Simulation summary

DFT-r2SCAN run on B-Nb2O5, cerium substituting for niobium finished: nearest-neighbour Ce–O distance, charge state -2 = 2.13 Å, off-center displacement of Ce (charge state -2) = 0.11 Å